First-principles data

r2SCAN run on Fr₂RbIrF₆ in Fm3̄m, No. 225 finished: electrons per atom (filled shells, Rb 4p) = 6.0, band centre from the valence band top (filled shells, Rb 4p) = -10.49 eV, electrons per atom (filled shells, Ir 5d) = 7.0, band centre from the valence band top (filled shells, Ir 5d) = -1.72 eV, electrons per atom (filled shells, F 2p) = 5.7, band centre from the valence band top (filled shells, F 2p) = -4.79 eV
r2SCAN+rVV10 run on KLiThS3 in Cmcm finished: mean electron mass = 0.96 electron masses
r2SCAN+U run on CoInGa₂O₆ in C2/c, No. 15 finished: energy above hull = 75 meV/atom, density = 5.89 g/cm³
r2SCAN run on Cs₂Cu(CO₃)₂ in Fdd2, No. 43 finished: nearest neighbours (C–O) = 1.26 Å, nearest neighbours (Cu–O) = 1.92 Å, nearest neighbours (Cs–O) = 3.03 Å
r2SCAN+U run on BiMnO(AsO₄) in P1̄, No. 2 finished: mean electron mass = 1.10 electron masses
r2SCAN run on Nb₅VIr₂ in P4̄m2, No. 115 finished: states at Fermi level with spin-orbit coupling = 0.57 per eV per atom, cohesive energy with spin-orbit coupling = 6.62 eV/atom
r2SCAN run on Mg₂NiPt₉ in P4/mmm, No. 123 finished: states at Fermi level with spin-orbit coupling = 0.92 per eV per atom, cohesive energy with spin-orbit coupling = 4.95 eV/atom
r2SCAN+U run on Ca₂UMoO₆ in R3, No. 146 finished: sizes of spin moments (with spin-orbit coupling, U) = 0.92 μB, sizes of spin moments (with spin-orbit coupling, Mo) = 1.73 μB, net spin moment (with spin-orbit coupling) = 3.94 μB per formula unit
r2SCAN run on NiRhIrPd in P4mm finished: plasma frequency = 5.38 eV, rms Fermi velocity = 3.93 ×10⁵ m/s, resistivity times mean free path = 7.19 ×10⁻¹⁶ Ω m², lowest plasma frequency = 4.28 eV, highest plasma frequency = 5.85 eV, resistivity times mean free path along best axis = 5.84 ×10⁻¹⁶ Ω m²
r2SCAN shifted to the HSE06 gap run on SrBi(BF₄)F₆ in P2₁/c, No. 14 finished: refractive index at 589 nm (at 29° from a) = 1.46, refractive index at 589 nm (at 28° from c) = 1.47, refractive index at 589 nm (along b) = 1.48
r2SCAN run on YInAl2 in P4/mmm finished: mean interband ε2 from 800 to 2500 nm = 15
r2SCAN+rVV10 run on InSbBr6 in C2 finished: nearest neighbours (In–Br) = 2.69 Å, nearest neighbours (Sb–Br) = 2.81 Å
r2SCAN run on La₁₃Gd₃O₂₄ in C2, No. 5 finished: net moment = 0.17 μB per atom
r2SCAN run on Na2NpTi2S6 in C2/m finished: volume = 21.7 Å³ per atom
r2SCAN run on Ta (elemental tantalum) in Pm3̄n, No. 223 finished: absorption of a small sphere in water (400 to 700 nm) = 13 μm²/μm³, absorption of a small sphere in water (700 to 1350 nm) = 3.6 μm²/μm³
r2SCAN+rVV10 run on CaSb in P6̄2m, No. 189 finished: mean Bader charge (Ca) = 1.41 e, mean Bader charge (Sb) = -1.41 e
r2SCAN run on RbEuIrH₆ in F4̄3m, No. 216 finished: field gradient Vzz (Rb) = 0.00 ×10²¹ V/m², field gradient Vzz (Eu) = 0.00 ×10²¹ V/m², field gradient Vzz (Ir) = 0.00 ×10²¹ V/m², field gradient Vzz (H) = 1.15 ×10²¹ V/m², field gradient's asymmetry (H) = 0.02, quadrupole coupling size (H) = 0.080 MHz
r2SCAN run on RhPd₄Au in C2/m, No. 12 finished: volume = 15.2 Å³ per atom
r2SCAN + SOC run on CoCu₇ in Fm3̄m, No. 225 finished: orbital moments (spins along c, Co) = 0.071 μB, orbital moments (spins along a, Co) = 0.071 μB
r2SCAN run on Ni₃Rh₂Ir₂ in C2/m, No. 12, Ir-193 Moessbauer spectrometry finished: isomer shift against Ir metal (Ir) = 0.73 mm/s
r2SCAN run on Y₂Ge₂Bi in P4/mbm, No. 127 finished: interband ε2 (3 eV) = 16, interband ε2 (5 eV) = 9.3
r2SCAN+rVV10 run on Ba2SrPd4Sb3 in P-4m2 finished: nearest neighbours (Pd–Sb) = 2.64 Å, nearest neighbours (Sr–Pd) = 2.89 Å, nearest neighbours (Ba–Pd) = 3.49 Å
r2SCAN run on PrScSi in I4/mmm, No. 139 finished: electrons outside the atoms per formula unit = 0.07
r2SCAN run on La8PdAl2 in C2/m finished: bulk modulus = 38 GPa